Calculated properties

Al₂Se₃ (Cc, monoclinic), 600 K by r2SCAN -> κ_lat 2.4 W m-1 K-1, k_L (no isotope scattering) 2.5 W m-1 K-1, lattice thermal conductivity at a grain size of 100 nm 1.6 W m-1 K-1, thermal diffusivity due to phonons 1.5 mm²/s, volumetric heat capacity at constant volume 1.59 MJ/(m³ K), anharmonic phonon linewidth as a percentage of phonon frequency (weighted by heat capacity) 2.3
BaNbSbO₆ (P3̄1c, trigonal) by r2SCAN -> ω_LO,max 701 cm^-1